DFT results

crystal	space group	case	method	remark	result
gas-phase abstraction NbH3Cp2 + H → NbH2Cp2 + H2	-	-	collision theory for hard spheres 5 Å across	not checked against measurements; no saddle was found, and the real rate may be far lower	log10 of an upper bound on the rate constant in cm³ molecule⁻¹ s⁻¹ (100 °C, high-pressure limit) -8.7; log10 of an upper bound on the rate constant in cm³ molecule⁻¹ s⁻¹ (200 °C, high-pressure limit) -8.6; log10 of an upper bound on the rate constant in cm³ molecule⁻¹ s⁻¹ (300 °C, high-pressure limit) -8.6; log10 of an upper bound on the rate constant in cm³ molecule⁻¹ s⁻¹ (400 °C, high-pressure limit) -8.5
hydroxylated tetragonal SrTiO3(001), SrO-ended, with 3.3 OH that bridge two Sr and 3.3 lattice OH per nm²	-	band of the bend of OH bonded to two Sr and Ti (the higher in wavenumber of 2 such; 4 modes per cell), cell area 1.2 nm²	r²SCAN+rVV10	such values missed their lab check in r2SCAN+rVV10; the real surface's full reconstruction is left out	harmonic wavenumber (intensity-weighted mean) 1185 cm-1; harmonic wavenumber with D in place of H 854 cm-1
AlMe3 adsorbed on amorphous HfO2 with 6.7 OH per nm²	-	coverage 0.84 per nm², intact	HSE06-D3//r²SCAN+rVV10	not checked against measurements; one small patch, and a learned potential made the glass; a bond of the surface opens	adsorption energy (against half a free Al2Me6 molecule) -1.16 eV
the reaction CHOH* → CH* + OH* on Si-terminated PtSi(011) (axes b < a < c)	-	-	harmonic transition-state theory on rev-vdW-DF2	this method missed its lab check on barriers; the surface itself rearranges	log10 of the backward rate constant in s⁻¹ (300 °C, per site at unit coverages) -2.9
CH₂CCH₂* → CH₂CCH* + H* on Ru(101̄1)	-	-	optB88-vdW//rev-vdW-DF2	the same calculation in rev-vdW-DF2 missed its lab check	activation barrier from the adsorbed reactant 0.17 eV; energy of the transition state relative to the gas-phase reactant -2.52 eV
gas-phase reaction Co(MeCp)(chd) → Co(chd) + MeCp	-	chd: 1,3-cyclohexadiene	r²SCAN-D4//PBE0-D3(BJ)	not checked against measurements; a ground state's spin is unsure	bond dissociation enthalpy at 298 K 435.2 kJ/mol
amorphous indium gallium zinc oxide with an atomic ratio of In:Ga:Zn = 1:1:2	-	O atom (bonded to 2 Ga and 2 Zn at 1.86 to 2.14 Å), quenched structure 3, no defects	DFT-r2SCAN	such values missed their lab check; a learned potential made the glass	quadrupole coupling C_Q of ¹⁷O 3.18 MHz; field-gradient asymmetry η 0.13
cyclo[C(CC)CCCHCHCH] adsorbed on Mo(321)	-	-	r²SCAN+rVV10//rev-vdW-DF2	the same calculation in rev-vdW-DF2 missed its lab check	formation energy (against CH4(g) and H2(g)) 7.75 eV
Si(110):H with one H on every top-layer Si atom, after uptake of 3.2 HF per nm²	-	1.25 nm² surface cell	r²SCAN+rVV10	a rebuilt layer, which a real surface needn't reach	number of broken back bonds in the cell 4
amorphous In-Zn oxide (In:Zn = 1:3)	-	Zn atom (bonded to 4 O; 2.47 Å from the defect) at interstitial H (charge -1; as H on metal; nearest metals Zn at 1.7 Å, Zn at 1.7 Å, Zn at 2.5 Å, Zn at 2.7 Å and Zn at 2.8 Å)	DFT-r2SCAN	such values missed their lab check; a learned potential made the glass; usually not the lowest form at this charge	quadrupole coupling C_Q of ⁶⁷Zn -25.7 MHz; field-gradient asymmetry η 0.13
SnF⁻ + O dissociation channel of electron attachment to an isolated SnOF molecule	-	-	ωB97M-V//ωB97X-D3(BJ)	not checked against measurements	thermochemical threshold energy at 0 K 2.39 eV
2L SnSe₂ with antiparallel AbC-AcB stacking order	-	biaxially strained by +2%, stacking written from the bottom layer up, anion sites capitalized	rev-vdW-DF2 with spin-orbit coupling	not checked against measurements	mean electrostatic potential at the upper layer's atoms minus the lower's 44.1 mV
fcc aluminum	-	Mn–vacancy pair, in the most stable geometry along its diffusion pathway	DFT-r2SCAN	a rival form or path lies close; the same calculation in PBEsol missed its lab check	relaxation volume -8.1 Å³
zinc-blende aluminum arsenide	F4̄3m	K replacing Al	DFT-HSE06	may be too deep; not converged with the cell's size	transition level above valence band (0/-1) 0.86 eV; transition level below conduction band (0/-1) 1.22 eV; transition level above valence band (-1/-2) 1.56 eV; transition level below conduction band (-1/-2) 0.53 eV
amorphous Si3N4 with 4.3 NH2 and 4.3 NH per nm²	-	reaction N-H* + SiMe2(nBu)(NMe2) → N-SiMe2(nBu)* + HNMe2 (SiMe2(nBu)(NMe2) = butyl(dimethylamino)dimethylsilane), 2.33 nm² cell	HSE06-D3(BJ)//r²SCAN+rVV10	r2SCAN+rVV10 missed its lab check on barriers; its edge-sharing tetrahedra may be unusually reactive; one patch of a glass that a learned potential made; the slab has a lower form	activation barrier (from the adsorbed state) 1.34 eV; transition-state energy (relative to the separated reactants) 0.41 eV
Si(OEt)4 adsorbed on bare Pt(111)	-	adsorbed as the whole molecule, 0.94 per square nanometre	rev-vdW-DF2	the same calculation in r2SCAN+rVV10 missed its lab check	adsorption energy (negative if bound) -1.20 eV